First-principles data

[r²SCAN] Nb2MoCo(110) slab in No. 123, t_film = 8.9 Å: magnetic moment per atom = 0.28 μB/atom
[r²SCAN] LuVO3 perovskite(100) slab, t_film = 5.5 Å: magnetic moment per atom = 0.40 μB/atom
[PBEsol+SOC] SrCuMnSe3(010) slab in No. 11, t_film = 3.9 Å: magnetic moment per atom = 0.67 μB/atom
[PBEsol] MnNi3Te4 in No. 215 (remark: not the ground state; doubtful: the run may have ended in a false, metastable or unconverged electronic or spin state): magnetic moment per atom = 0.30 μB/atom
[HSEsol] PdNi4Cu4(001) slab in No. 139, t_film = 5.3 Å: magnetic moment per atom = 0.41 μB/atom
[PBEsol] ScCrO3 in Pnma, (001) surface, 5.0 Å film (remark: not the ground state): magnetic moment per atom = 0.60 μB/atom
[HSE06] LiVTiSe4 in Cm, (010) surface, 8.7 Å film (remark: doubtful): magnetic moment per atom = 0.17 μB/atom
[vdW-DF-C09] CoAg3Cu2(100) slab in No. 12, t_film = 12.3 Å: magnetic moment per atom = 0.24 μB/atom